{"formula": "Mg4V2O9", "sg": "P-3c1, trigonal", "xc": "r²SCAN+U", "B_0 [GPa]": 169}
{"formula": "Bi-II", "xc": "r²SCAN+rVV10", "magnetization M [μB/atom]": 0.0}
{"formula": "Ra2Cu2VF12", "sg": "P-1", "xc": "r²SCAN+U", "shear modulus [GPa]": 22, "elastic modulus [GPa]": 58}
{"formula": "TlLaS2", "sg": "R-3m, rhombohedral", "case": "(0001)-oriented surface", "xc": "DFT-r2SCAN", "remark": "may be polar", "surface energy γ [J/m2]": 0.7}
{"formula": "LuCo2", "sg": "Fd-3m, cubic", "case": "double counting: fixed, bands: pbesol, kelvin: 600", "xc": "PBEsol+DMFT at 600 K with a fixed double counting", "smaller of the magnetic-ion shares of the valence and conduction band edge states in DMFT, taken as 0 when no gap exists or a wide band sets it [%]": 0.00}
{"formula": "SrV2O5", "sg": "Pmmn, orthorhombic", "xc": "DFT-HSE06", "average altermagnetic spin splitting (HSE06) [eV]": 0.002}
{"formula": "CON6", "sg": "Pnma, orthorhombic", "xc": "DFT-HSE06", "calculated band gap [eV]": 4.9}
{"formula": "NdPt2In7", "sg": "I4/mmm, tetragonal", "case": "(103)-oriented surface", "xc": "r²SCAN+rVV10", "work function [eV]": 3.7}
{"formula": "Rb2Al2O(OH)6", "sg": "Aea2, orthorhombic", "xc": "the RPA on the volume (on r²SCAN's orbitals)", "RPA equilibrium volume [Å³/atom]": 11.99}
{"formula": "Ti4TaC4", "sg": "C2/m, monoclinic", "xc": "DFT-r2SCAN", "formation enthalpy [eV atom⁻¹]": -0.9}
{"formula": "stannite Ag2ZnSnS4", "xc": "r²SCAN+rVV10", "shear modulus [GPa]": 17, "elastic modulus [GPa]": 46}
{"formula": "LaNiAs2", "sg": "I-4m2", "xc": "r²SCAN+rVV10", "shear modulus [GPa]": 62, "elastic modulus [GPa]": 154}
{"formula": "Ti4C2O", "sg": "C2/m, monoclinic", "xc": "DFT-r2SCAN", "mass density [g/cc]": 4.85, "ΔE vs. competing phases [meV per atom]": 87, "E_coh per atom [eV atom⁻¹]": 6.66, "DOS at the Fermi level [per eV per atom]": 0.41}
{"formula": "Ga-1212 (Sr2YCu2GaO7)", "case": "(010)-oriented surface", "xc": "DFT-r2SCAN", "surface energy γ [J/m2]": 1.3}
{"formula": "NbMn2", "sg": "P63/mmc", "case": "(10-12) surface", "xc": "DFT-r2SCAN", "work function [eV]": 3.9}
{"formula": "ZrB", "sg": "R-3m, rhombohedral", "xc": "DFT-r2SCAN", "shear strain at maximum shear stress [%]": 8, "(001)[100] ideal shear strength [GPa]": 1.86}
{"formula": "Ho2GaSi", "sg": "P2_1/m, monoclinic", "xc": "DFT-r2SCAN", "remark": "4f moments left out; the magnetic order is undecided", "magnetization M [μB/atom]": 0.1}
{"formula": "Fe5GeB2", "sg": "I4/mcm, tetragonal", "xc": "DFT-r2SCAN", "site magnetic moment (max.) [μB]": 2.63, "saturation magnetization [T]": 1.65, "magnitude of the spin polarization at the Fermi level [%]": 44, "energy of the lowest non-ferromagnetic order relative to the ferromagnetic state [meV per magnetic atom]": 23}
{"formula": "MgAl10O16", "sg": "R3m, rhombohedral", "xc": "the RPA on formation and cohesion (on r²SCAN's orbitals)", "RPA-calculated E_form [eV atom⁻¹]": -3.36, "RPA cohesive energy [eV atom⁻¹]": 6.06}
{"formula": "CoInSn", "sg": "Pnma, orthorhombic", "xc": "DFT-r2SCAN", "mean atomic volume [Å³/atom]": 19}
{"formula": "TmNiSn", "sg": "Pnma, orthorhombic", "case": "(101)-oriented surface, non-spin-polarized", "xc": "r²SCAN+rVV10", "surface energy γ [J/m2]": 1.4}
{"formula": "Li2BaSiS4", "sg": "I-42m, tetragonal", "xc": "DFT-r2SCAN", "mean atomic volume [Å³/atom]": 22}
{"formula": "LaSiTe3", "sg": "P2_1/c, monoclinic", "case": "light: 520, lifetime: 1, gap: G0W0, bands: semilocal", "xc": "AMSET (on r²SCAN's bands)", "electron mobility μ_n in the solar cell [cm²/Vs]": 12.9, "μ_p in the cell [cm²/Vs]": 27.9}
{"formula": "Cu6I5Br", "sg": "Cm, monoclinic", "case": "(100)-oriented surface", "xc": "r²SCAN+rVV10", "surface energy γ [J/m2]": 0.2}
{"formula": "AgHg2AlS4", "sg": "I-42m", "xc": "DFT-r2SCAN", "remark": "the crystal is unstable", "S release energy relative to solid S [eV per S atom]": 0.39}
{"formula": "LaNi2Al3", "sg": "Cmcm, orthorhombic", "xc": "DFT-r2SCAN", "calculated band gap [eV]": 0.0}
{"formula": "Tc2Si", "sg": "Pnma, orthorhombic", "xc": "DFT-r2SCAN", "formation enthalpy [eV atom⁻¹]": -0.2}
{"formula": "SrMg5P4", "sg": "P-3m1, trigonal", "xc": "r²SCAN+rVV10", "mean atomic volume [Å³/atom]": 21}
{"formula": "ZnAsP", "sg": "I2_12_12_1, orthorhombic", "case": "(112)-oriented surface", "xc": "DFT-r2SCAN", "surface energy γ [J/m2]": 0.6}
{"formula": "Ir2Pt4Si5", "sg": "P2_1/m, monoclinic", "xc": "DFT-r2SCAN", "B_0 [GPa]": 205}
{"formula": "P4O7Se", "sg": "P-1, triclinic", "xc": "G₀W₀@r²SCAN (with r²SCAN's spin-orbit coupling added)", "calculated G0W0+SOC direct band gap [eV]": 6.34, "calculated energy difference between the lowest direct and fundamental quasiparticle gaps (G₀W₀ including spin–orbit coupling) [eV]": 0.11}
{"formula": "Bi13O20", "sg": "I23, cubic", "case": "(111)-oriented surface", "xc": "DFT-r2SCAN", "remark": "may be polar", "surface energy γ [J/m2]": 0.5}